compound, space group, observed, functional, result
bcc Ni, -, "Ni (fcc, Fm-3m): ordered moment = 0.6 μB (for Ni, 0 K, neutron diffraction)", DFT (LDA), density of states within about 0.2 eV of the Fermi level 1.904 states/eV per atom; mean Fermi velocity 2.627 10⁵ m/s; spin polarisation near the Fermi level -28.71 %; largest spin moment on one atom 0.365 μB
tetragonal Ge2W, "I4/mmm, No. 139", -, DFT-HSE06, density of states within about 0.2 eV of the Fermi level 0.112 states/eV per atom